When V_C near the SiO₂/4H-SiC(11̄00) interface (2.0 Å into the 4H-SiC from interface 1, at a site bonded to 4 Si) is calculated with HSE06 (remark: one site in one model; the defect moves or rebonds away from this site; includes a wider rearrangement of the stack; this method missed its lab check; includes rebonding), the ε_vert(+2 → +1) − E_VBM of 4H-SiC is 2.13 eV, the E_relax after vertical transition (+2 → +1) is 0.60 eV, the ε_vert(+1 → +2) − E_VBM of 4H-SiC is 0.76 eV, the E_relax after vertical transition (+1 → +2) is 0.77 eV and the mass-weighted atomic displacement on charge capture or emission, ΔQ (+2/+1) is 14.0 amu^½ Å.